| Crystal | Symmetry | System | Method | Remark | Mean electron mass [m_e] |
|---|---|---|---|---|---|
| GaScY₂N₄ | R3̄m | -4.5% uniaxial strain along [1-100] | mBJ | doubtful | 0.47 |